{"formula": "LaYRu", "sg": "P21/c, #14", "xc": "r2SCAN meta-GGA", "computed VBM–CBM gap [eV]": 0.0}
{"formula": "C18H16N2", "sg": "P-1, #2", "xc": "r2SCAN+rVV10", "C44 [GPa]": 13.7, "C55 [GPa]": 17.0, "C66 [GPa]": 7.5, "C14 [GPa]": 5.8, "C15 [GPa]": -9.3, "C16 [GPa]": -3.4}